DFT results

r2SCAN ΔSCF on r2SCAN+rVV10 geometries predicts that a surface Ta atom (bonded to 5 N, and to Cl of the adsorbate; 0.6 Å below the adsorbate-free surface's top heavy atom; one of 3 alike) beside intact adsorbed SiCl4 on structurally distorted (100)-oriented cubic TaN with a bare surface (coverage 0.65 per nm²) (remark: its lab check passed, but had no case like this; the thin slab distorts; the surface is metastable, as it has a lower form; partly dissociated, with a bond stretched by over 18%; the slab is probably too thin, so it may be 0.4 eV off; at best metastable, as a reacted form is lower) has a Ta 4f7/2 core-level shift with respect to the substrate line of -0.12 eV, an initial-state component of the Ta 4f7/2 binding energy shift with respect to the substrate line of -0.23 eV and a relaxation contribution to the Ta 4f7/2 chemical shift with respect to the substrate peak of 0.11 eV.